fluorite-type CoSi2: calculated and measured properties

Young's modulus
- calculated, PET-OMAD-S (machine-learned potential): 220.1 GPa
- calculated, r2SCAN meta-GGA: 211 GPa
- calculated, WC: 192 GPa
- calculated, r2SCAN+rVV10: 214 GPa
- calculated, SOGGA11: 156.5 GPa
- calculated, optB88-vdW: 164.1 GPa
- calculated, DFT-LDA: 204.4 GPa
- calculated, MACE-MPA-0 (machine-learned potential): 194.3 GPa
- calculated, GFN1-xTB (tight binding): 119.7 GPa
- calculated, DFT (PBEsol): 195.5 GPa
- calculated, PW91: 173.4 GPa
- calculated, SevenNet-l3i5 (machine-learned potential): 93.29 GPa
- calculated, DFT (PBE): 174.9 GPa
- calculated, SevenNet-0 (machine-learned potential): 36.91 GPa
- measured: 160 GPa

Thermal expansion at 300 K
- calculated, DFT (PBEsol): 8.073 10⁻⁶/K
- calculated, fully quasi-harmonic phonons in HSE06 (with r2SCAN's k-mesh correction): 8.3 10⁻⁶/K
- calculated, first-order quasi-harmonic phonons in HSE06 (with r2SCAN's k-mesh correction): 8 10⁻⁶/K
- calculated, r2SCAN meta-GGA: 7.84 10⁻⁶/K
- calculated, PET-OMAD-S (machine-learned potential): 6.425 10⁻⁶/K
- calculated, r2SCAN, quasi-harmonic to first order: 8.2 10⁻⁶/K
- measured: 10.14 10⁻⁶/K

Lattice constant a
- calculated, r2SCANh: 5.294 Å
- calculated, DFT-LDA: 5.286 Å
- calculated, r2SCAN-L: 5.334 Å
- calculated, RPBE: 5.39 Å
- calculated, r2SCAN meta-GGA: 5.314 Å
- calculated, PBE0: 5.293 Å
- calculated, optB88-vdW: 5.371 Å
- calculated, vdW-DF3-opt2: 5.342 Å
- calculated, HSE06 hybrid DFT: 5.296 Å
- calculated, r2SCAN+D3: 5.29 Å
- calculated, B3LYP: 5.356 Å
- calculated, DFT (PBEsol): 5.313 Å
- calculated, DFT (PBE): 5.359 Å
- calculated, r2SCAN0: 5.268 Å
- measured: 5.36 Å (fluorite, 298 K)
- measured: 5.376 Å (fluorite type)
- measured: 5.364 Å (cubic)